DFT results

## anatase titanium dioxide, under biaxial strain of +1% in the (001) plane
PBEsol results
lowest optical phonon frequency at Γ (imaginary shown as negative): 121.3 cm-1
ε_∞ (isotropic average): 6.754
static refractive index n(0) averaged over directions: 2.599
extraordinary minus ordinary refractive index: -0.103
measured: unstrained TiO2 (anatase, I41/amd): electronic permittivity 6.25 (single crystal, from square of refractive index), refractive index 2.6 (at 589 nm, natural mineral), size of the birefringence 0.073 (at 589 nm, uniaxial negative)